Within r²SCAN, HfTa2C3 (P2/m) is found to have a mean atomic volume of 11.5 Å^3/atom. Within PBE, SnSi3O8 (Pmm2) is found to have an enthalpy of formation of -2.20 eV atom⁻¹. Within PBE+D3(BJ), SnSeTe (P3m1) is found to have an average DOS within approximately ±0.2 eV of the Fermi level of 0.513 states/eV per atom and a mean carrier speed at the Fermi energy of 7.026 10⁵ m/s. ScYN2 (P4/mmm) was studied in LAK, where its softest optical mode frequency at q = 0 (negative if unstable) equals -100.3 cm⁻¹. MgZn4O5 (P3m1) (uniaxially strained by +1% along [1-100]) was studied in rigid-ion Morse (force field), where its mean atomic volume equals 11.7 Å^3/atom. Within PBEsol, BaZrO2Se (P4/mmm) is found to have a K0 of 108 GPa. Within r²SCAN0, BNbO4 (I41/amd) is found to have a computed minimum vertical band gap of 5.176 eV. FePdNiPt (P4/mmm) (under biaxial strain of -1.2% in the (001) plane) was studied in EAM (force field), where its strain-induced change in total energy equals 1.834 meV atom⁻¹ and its ⟨σ∥⟩ (tension positive) equals -1.962 GPa. TiVO4 (Pmc21) (under biaxial strain of +1% in the (001) plane) was studied in PBE, where its d_max from O to its first coordination shell equals 1.981 Å and its out-of-plane strain ε⊥ for the (001) orientation equals -0.612 %. Within PBEsol, Cu3In2ScO6 (C2/m) is found to have an electron band mass of 0.59 mₑ. Within PBEsol, SnSiO4 (I-4) (remark: without LO-TO splitting) is found to have a highest phonon wavenumber at q = 0 (without LO–TO splitting) of 938 cm⁻¹. MgCdZn8O10 (P3m1) (uniaxially strained by +2% along [1-100]) was studied in PBEsol, where its mean atomic volume equals 12.3 Å^3/atom.